Measurements on unstrained In2O3 (cubic, Ia-3) find an electron mass of 0.3 m_e. At the r2SCAN level, In2O3 (space group No. 148) (+1.8% shear deformation between [0001] and [11-20]) shows an electron effective mass of 0.21 m_e.
According to PBE, W3KO9 (space group No. 183) (uniaxial ε_[0001] = +2.4%, ε⊥ = 0) has a mean distance to the nearest neighbour of 2.044 Å, a shortest distance from W to its first shell of neighbours of 1.931 Å and a longest distance from W to its first shell of neighbours of 1.974 Å.
At the PW91 level, AlIn4Sb5 (space group No. 82) shows a formation energy of -0.15 eV/atom.
At the MEAM (force field) level, Ni2CoMn (space group No. 47) (uniaxial strain ∥ [100]: +0.5%) shows a volume of 11.3 Å³/atom.
At the rev-vdW-DF2 level, omega-Ta (space group No. 191) (remark: without LO-TO splitting) shows a highest zone-center phonon of 150 cm-1.
According to SevenNet-l3i5 (machine-learned potential), ZnIn2GeO6 (space group R-3) (remark: without LO-TO splitting) has a highest zone-center phonon of 644 cm-1.
Experimentally, SiO2 (P3221) has an electronic permittivity of 2.4 (α-quartz), a refractive index of 1.5442 (quartz, at 589 nm, 293 K) and a size of the birefringence of 0.009 (quartz, approximate value). At the PBEsol level, alpha-quartz SiO2 (space group No. 154) shows a lowest optical phonon at the zone centre (negative if imaginary) of 121.5 cm⁻¹, a mean electronic relative permittivity of 2.481, a long-wavelength refractive index (mean over directions) of 1.575 and a birefringence (extraordinary less ordinary index) of 0.009.
At the r2SCAN level, ScGaCu2O4 (space group No. 164) (remark: doubtful) shows a hole mass (harmonic mean over directions) of 1.908 m_e.